Calculated properties

According to PBEsol, the (110) surface of InGa2N3 in Cmc21 (9.9 Å film) has an E_vac − E_VBM of 5.51 eV. At the PBEsol level, the Al3B2P5 (100) surface in Imm2 (film 5.4 angstroms in thickness) shows an E_vac − E_VBM of 5.33 eV.